First-principles data

[PBE0-D3(BJ)//ωB97X-D3(BJ)] the gas-phase ligand exchange RuF5 + SiH3N(CH3)2 → Ru(N(CH3)2)F4 + SiH3F (remark: not checked against measurements): molar reaction enthalpy ΔrH at T = 298 K = -220.1 kJ/mol
[r2SCAN-D4//ωB97X-D3(BJ)] the gas-phase protolysis Ir(Me-amd)(CO)2 + HI → IrI(CO)2 + HMe-amd, HMe-amd: N,N'-dimethylacetamidine, Me-amd: N,N'-dimethylacetamidinate (remark: the same calculation in ωB97M-V missed its lab check on transition metals' reaction enthalpies): molar reaction enthalpy ΔrH at T = 298 K = 43.4 kJ/mol
[ωB97M-V//ωB97X-D3(BJ)] gas-phase addition Mo((CH3)3CN)2Cl2 + H2 → MoH((CH3)3CNH)((CH3)3CN)Cl2 (remark: not checked against measurements): molar reaction enthalpy ΔrH at T = 298 K = 6.0 kJ/mol, ΔG_rxn (100 °C, 1 bar) = 49.0 kJ/mol, ΔG_rxn (200 °C, 1 bar) = 60.9 kJ/mol, ΔG_rxn (300 °C, 1 bar) = 72.9 kJ/mol, ΔG_rxn (400 °C, 1 bar) = 84.9 kJ/mol
[PBE0-D3(BJ)//ωB97X-D3(BJ)] bimolecular gas-phase exchange RuCl4 + GeH4 → RuHCl3 + GeH3Cl (remark: not checked against measurements; a ground state's spin is unsure): molar reaction enthalpy ΔrH at T = 298 K = -45.8 kJ/mol